DFT results

NiS2 (P-3m1) was studied in r2SCAN+rVV10, where its mean density of states in a window of roughly ±0.2 eV centred on E_F equals 0.389 states/eV per atom and its Fermi-surface average of v_F equals 3.927 10⁵ m/s. Si₃Sn (Cmcm) (-0.75% biaxial strain in the (100) plane) was studied in HSE06, where its mean density of states in a window of roughly ±0.2 eV centred on E_F equals 0.135 states/eV per atom.